r2SCAN+rVV10 run on a free-standing (101) film of 5 cation layers cut from tetragonal (P42/nmc) ZrO2, indexed on a 3.6 × 3.6 × 5.2 Å cell, with 1 × (O added as a peroxide) on each face per 45 Å² cell (remark: not checked against measurements) finished: ⟨d_bond⟩ in cation layer 1 from the surface (both faces averaged) = 2.148 Å, ⟨d_bond⟩ in cation layer 2 from the surface (both faces averaged) = 2.165 Å, ⟨d_bond⟩ in cation layer 3 from the surface (both faces averaged) = 2.165 Å
r²SCAN run on amorphous InGaO_x (In/Ga = 1/1), O atom (bonded to 1 In and 2 Ga; 3.25 Å from the defect) at an O vacancy (charge 0; the missing O was bonded to 3 In; nearest metals In at 1.8 Å, In at 2.0 Å, In at 2.0 Å, Ga at 3.2 Å and In at 3.6 Å) (remark: such values missed their lab check; a learned potential made the glass) finished: ¹⁷O quadrupole coupling C_Q (eQV_zz/h) = 6.68 MHz, asymmetry parameter η of the electric field gradient tensor = 0.28
B3LYP-D4/C-PCM run on TS3 for Si–O cleavage by HF in the SiO2 cluster model Si(OH)3-OSiH3 in aqueous solution, 3 further explicit waters, etchant at 1 mol/L, associative path; at this point: Si-O breaks finished: Si–O(leaving group) distance = 2.288 Å, magnitude of the imaginary frequency ν‡ = 138 1/cm
r²SCAN run on ZrO2:Ti (Pca2₁, Ti on 6.25% of cation sites), uniform cation-plane-crossing switching path through Pbcm (oxygen crosses), (111) film, ε_biax = -3%, one quasirandom Zr30Ti2O64 cell (remark: not checked against measurements) finished: polarization reversal barrier = 99.6 meV per formula unit, total energy change on polarization reversal with the dopant configuration frozen = -7.6 meV per formula unit, P_sp (half the switching charge along c) = 67.1 μC/cm2
transition-state theory on ωB97M-V//r2SCAN+rVV10 run on α-cristobalite SiO2(101) with 4.9 single silanols per nm², etch step (*O)2(*S)SiF + HF(g) + H2O(g) → (*O)(*S)SiF2 + *OH + H2O(g) (HF breaking the Si-O back bond, with H2O as the proton's relay; S in place of one of the site's O neighbours), 1.63 nm² cell (remark: r2SCAN+rVV10 missed its lab check on barriers; the products lie above the transition state) finished: log10 of the surface reaction rate constant in s⁻¹ at 25 °C, from the adsorbed state = -8.4, log10 of the surface reaction rate constant in s⁻¹ at 250 °C, from the adsorbed state = 0.1, log10 of the surface reaction rate constant in s⁻¹ at 600 °C, from the adsorbed state = 4.6
HSE06 on r2SCAN geometries run on melt-quenched amorphous InGaZnO4 (quench rate 270 K/ps), H atom (neighbours Zn at 1.70 Å (which has 4 O), Zn at 1.93 Å (4 O), In at 2.04 Å (5 O); nearest O at 2.71 and 2.78 Å) at an O vacancy holding one H (charge +1; as H on metal; the missing O was bonded to 2 In and 2 Zn; nearest metals Zn at 1.7 Å, Zn at 2.0 Å, In at 2.1 Å, In at 3.0 Å and In at 3.5 Å) (remark: such values missed their lab check, which had only other elements; a learned potential made the glass) finished: ²H quadrupole coupling constant C_Q = 0.046 MHz, asymmetry parameter η of the electric field gradient tensor = 0.83
optB88-vdW//r2SCAN+rVV10 run on bare TiN(100) surface, MoCl5 adsorbed on a full inhibitor layer of benzenethiol (bound by PhSH → C6H5S* + ½ H2; 2.8 per nm²), less one molecule per cell,, 1.78 nm² supercell (remark: not checked against measurements; the inhibitors move aside, over an unknown barrier) finished: energy of molecular adsorption, with negative values meaning bound = -4.98 eV
r2SCAN+rVV10//rev-vdW-DF2 run on SiI4 adsorbed on Si-terminated NiSi2(111) (remark: the same calculation in rev-vdW-DF2 missed its lab check; an adsorbate has partly split) finished: adsorption energy ΔE_ads (exothermic negative) = -0.74 eV, E_form (ref. HI(g), SiH4(g), H2(g)) = -3.49 eV